{"formula": "cubic diamond (carbon)", "case": "Ce on a lattice site, defect charge of +2", "xc": "HSE06", "remark": "from a small supercell, whose images affect the defect strongly", "smallest eigenvalue of the on-site force-constant matrix of Ce [eV/Å²]": 33.6, "middle eigenvalue of the on-site force-constant matrix of Ce [eV/Å²]": 33.6, "on-site force constant of Ce along the stiffest direction [eV/Å²]": 84.4}
{"formula": "rock-salt magnesium monoxide", "case": "Ce dopant on a Mg site, defect charge of +2", "xc": "HSE06", "isotropic on-site force constant of Ce [eV/Å²]": 28.5}